First-principles data

YFeNi$_{4}$ intermetallic [P-6m2]
functional: r²SCAN
imaginary dielectric function ε$_{2}$ (interband only) at 3 eV: 13
imaginary dielectric function ε$_{2}$ (interband only) at 5 eV: 5.6

MgRu$_{2}$Al$_{3}$ intermetallic [P4/mmm]
functional: r²SCAN
imaginary dielectric function ε$_{2}$ (interband only) at 0.5 eV: 7.2
imaginary dielectric function ε$_{2}$ (interband only) at 0.75 eV: 8.0
imaginary dielectric function ε$_{2}$ (interband only) at 1 eV: 16
imaginary dielectric function ε$_{2}$ (interband only) at 1.25 eV: 15
imaginary dielectric function ε$_{2}$ (interband only) at 1.5 eV: 16
imaginary dielectric function ε$_{2}$ (interband only) at 2 eV: 19

Sc2IrGe2 [P4/mbm]
functional: r²SCAN
imaginary dielectric function ε$_{2}$ (interband only) at 3 eV: 19
imaginary dielectric function ε$_{2}$ (interband only) at 5 eV: 11

MnFeIr$_{2}$ intermetallic [P4/mmm]
functional: r²SCAN
imaginary dielectric function ε$_{2}$ (interband only) at 3 eV: 24
imaginary dielectric function ε$_{2}$ (interband only) at 5 eV: 8.5

yttrium nickel boride YNiB$_{4}$ [I4/mmm]
functional: r²SCAN
imaginary dielectric function ε$_{2}$ (interband only) at 3 eV: 9.4
imaginary dielectric function ε$_{2}$ (interband only) at 5 eV: 7.6

La$_{4}$Ir$_{3}$ intermetallic [C2/m]
functional: r²SCAN
imaginary dielectric function ε$_{2}$ (interband only) at 0.5 eV: 34
imaginary dielectric function ε$_{2}$ (interband only) at 0.75 eV: 22
imaginary dielectric function ε$_{2}$ (interband only) at 1 eV: 24
imaginary dielectric function ε$_{2}$ (interband only) at 1.25 eV: 23
imaginary dielectric function ε$_{2}$ (interband only) at 1.5 eV: 17
imaginary dielectric function ε$_{2}$ (interband only) at 2 eV: 14

Pd2Ag5Au4 [P2/m]
functional: r²SCAN
imaginary dielectric function ε$_{2}$ (interband only) at 3 eV: 7.4
imaginary dielectric function ε$_{2}$ (interband only) at 5 eV: 4.4

Nb$_{4}$C$_{2}$BiS [P-6m2]
functional: r²SCAN
imaginary dielectric function ε$_{2}$ (interband only) at 3 eV: 10
imaginary dielectric function ε$_{2}$ (interband only) at 5 eV: 12

potassium uranium ruthenium oxide K$_{2}$URuO$_{6}$ [Fm-3m]
functional: r²SCAN
imaginary dielectric function ε$_{2}$ (interband only) at 0.5 eV: 0.05
imaginary dielectric function ε$_{2}$ (interband only) at 0.75 eV: 0.30
imaginary dielectric function ε$_{2}$ (interband only) at 1 eV: 0.38
imaginary dielectric function ε$_{2}$ (interband only) at 1.25 eV: 2.0
imaginary dielectric function ε$_{2}$ (interband only) at 1.5 eV: 9.6
imaginary dielectric function ε$_{2}$ (interband only) at 2 eV: 2.0

Pd$_{15}$PtZn$_{4}$ intermetallic [P4/mmm]
functional: r²SCAN
imaginary dielectric function ε$_{2}$ (interband only) at 3 eV: 9.9
imaginary dielectric function ε$_{2}$ (interband only) at 5 eV: 5.5

hafnium zirconium sulfide Hf$_{2}$ZrS [Cmcm]
functional: r²SCAN
imaginary dielectric function ε$_{2}$ (interband only) at 3 eV: 16
imaginary dielectric function ε$_{2}$ (interband only) at 5 eV: 8.7

Sc$_{2}$CuZn$_{16}$ intermetallic [R3m]
functional: r²SCAN
imaginary dielectric function ε$_{2}$ (interband only) at 3 eV: 25
imaginary dielectric function ε$_{2}$ (interband only) at 5 eV: 5.5

MnAl intermetallic [Pnma]
functional: r²SCAN
imaginary dielectric function ε$_{2}$ (interband only) at 0.5 eV: 23
imaginary dielectric function ε$_{2}$ (interband only) at 0.75 eV: 32
imaginary dielectric function ε$_{2}$ (interband only) at 1 eV: 28
imaginary dielectric function ε$_{2}$ (interband only) at 1.25 eV: 23
imaginary dielectric function ε$_{2}$ (interband only) at 1.5 eV: 22
imaginary dielectric function ε$_{2}$ (interband only) at 2 eV: 17

Th$_{4}$Ge$_{3}$N$_{2}$ [C2/m]
functional: r²SCAN
imaginary dielectric function ε$_{2}$ (interband only) at 0.5 eV: 25
imaginary dielectric function ε$_{2}$ (interband only) at 0.75 eV: 24
imaginary dielectric function ε$_{2}$ (interband only) at 1 eV: 14
imaginary dielectric function ε$_{2}$ (interband only) at 1.25 eV: 14
imaginary dielectric function ε$_{2}$ (interband only) at 1.5 eV: 16
imaginary dielectric function ε$_{2}$ (interband only) at 2 eV: 14

Zr$_{2}$VAg intermetallic [P4/mmm]
functional: r²SCAN
imaginary dielectric function ε$_{2}$ (interband only) at 0.5 eV: 72
imaginary dielectric function ε$_{2}$ (interband only) at 0.75 eV: 46
imaginary dielectric function ε$_{2}$ (interband only) at 1 eV: 31
imaginary dielectric function ε$_{2}$ (interband only) at 1.25 eV: 25
imaginary dielectric function ε$_{2}$ (interband only) at 1.5 eV: 23
imaginary dielectric function ε$_{2}$ (interband only) at 2 eV: 20

Ba2Pt4AgSb3 [P-4m2]
functional: r²SCAN
imaginary dielectric function ε$_{2}$ (interband only) at 0.5 eV: 32
imaginary dielectric function ε$_{2}$ (interband only) at 0.75 eV: 23
imaginary dielectric function ε$_{2}$ (interband only) at 1 eV: 17
imaginary dielectric function ε$_{2}$ (interband only) at 1.25 eV: 14
imaginary dielectric function ε$_{2}$ (interband only) at 1.5 eV: 14
imaginary dielectric function ε$_{2}$ (interband only) at 2 eV: 15